DFT results

formula & symmetry & case & functional & change in volume [%] \\
\hline
Rh3IrAl4 & P4/mmm & at 2.5 GPa & r²SCAN & -1.088 \\